Computed values

Au₅La (No. 216) was studied in GGA-PBEsol, where its phonon contribution to the resistivity at T = 300 K along the best-conducting axis equals 46.38 μΩ·cm, its electrical resistivity anisotropy ratio (max/min) equals 1.00, its phonon contribution to the electrical resistivity at 77 K (Ziman formula) equals 10.66 μΩ·cm, its phonon-limited temperature coefficient of resistivity α (300 K) equals 0.339 % per K, its Drude scattering time τ at 300 K equals 8.1 fs and its Drude plasma frequency ω_p from PBEsol equals 3.61 eV. Within GGA-PBEsol, Sc₂H₃ (No. 115) is found to have a phonon contribution to the resistivity at T = 300 K along the best-conducting axis of 24.73 μΩ·cm, an electrical resistivity anisotropy ratio (max/min) of 1.18, a phonon contribution to the electrical resistivity at 77 K (Ziman formula) of 2.85 μΩ·cm, a phonon-limited temperature coefficient of resistivity α (300 K) of 0.42 % per K, a Drude scattering time τ at 300 K of 19.1 fs and a Drude plasma frequency ω_p from PBEsol of 3.13 eV. Within GGA-PBEsol, Cd₂MgY (No. 225) is found to have a phonon contribution to the resistivity at T = 300 K along the best-conducting axis of 11.31 μΩ·cm, an electrical resistivity anisotropy ratio (max/min) of 1.00, a phonon contribution to the electrical resistivity at 77 K (Ziman formula) of 2.21 μΩ·cm, a phonon-limited temperature coefficient of resistivity α (300 K) of 0.35 % per K, a Drude scattering time τ at 300 K of 15.6 fs and a Drude plasma frequency ω_p from PBEsol of 5.27 eV. Within GGA-PBEsol, In₂CdZr (No. 123) is found to have a phonon contribution to the resistivity at T = 300 K along the best-conducting axis of 8.21 μΩ·cm, an electrical resistivity anisotropy ratio (max/min) of 1.12, a phonon contribution to the electrical resistivity at 77 K (Ziman formula) of 1.53 μΩ·cm, a phonon-limited temperature coefficient of resistivity α (300 K) of 0.354 % per K, a Drude scattering time τ at 300 K of 20.9 fs and a Drude plasma frequency ω_p from PBEsol of 5.15 eV.